Simulation summary

We ran HISS on interstitial O near the interface of SiO2 on Si0.5Ge0.5(001) strained to Si (1.9 Å into the amorphous SiO2 from interface 1, bonded to 2 Si at charge 0) (remark: one site in one model; shallow levels aren't counted) and found that its stable charge from the valence band maximum to the conduction band minimum of Si0.5Ge0.5 is 0.00 e.